1. MgCu2WN4 (space group I-42m), +1.5% uniaxial strain along [100]: v2-sregTM calculated bandgap 0.00 eV